Calculated properties

Crystal  Method  d(Si–S) of the new bond in the first product [angstrom]  Mayer bond order of the new Si-S bond in the first product  Hirshfeld charge of Si in the first product [e]  Length of the newly formed H–N bond in the second product [angstrom]  MBO(H–N) for the new bond in the second product
the gas-phase protolysis SiH3N(CH3)2 + CH3SH → SiH3SCH3 + HN(CH3)2  ωB97X-D3(BJ)  2.12  1.14  0.28  1.01  0.98